Computed values

Crystal, Case, Method, Remark, ⟨d(Si–C)⟩ over 3 C neighbors of the defect Si [Å], net spin magnetic moment [μB]
4H-SiC, "substitutional Ti on the Si site adjacent to antisite Si on the C sublattice, 4H, q = +3, Cs symmetry", r2SCAN meta-GGA, the ground state's spin is unsure, 1.856, 1